Simulation summary

| Formula | Symmetry | Theory | Result |
|---|---|---|---|
| Sr2ErBiO6 | P21/c | r²SCAN shifted to the HSE06 gap | refractive index at long wavelengths 1.98; electronic permittivity 3.93; refractive index at 589 nm 2.04; birefringence at long wavelengths 0.012; birefringence at 589 nm 0.013; Abbe number 24 |
| Ge2 Rh1 Y1 | Immm, No. 71 | DFT (r2SCAN) | interband ε2 (3 eV) 13; interband ε2 (5 eV) 9.9 |